DFT results

rhombohedral Hf6 In1 N1 (R-3); PET-OMat-S (machine-learned potential) (remark: without LO-TO splitting); highest zone-center phonon: 514 cm-1
monoclinic Co1 Mo4 Ni1 Ru6 (Cm); r²SCAN; formation energy: 0.2 eV/atom